## B diffusion along the Σ11 [1-10] symmetric tilt boundary with a (113) boundary plane in fcc Rh
GGA-PBEsol results
remark: the same calculation in r2SCAN missed its lab check
solute segregation energy from the preferred site in bulk rhodium (negative for binding): -0.98 eV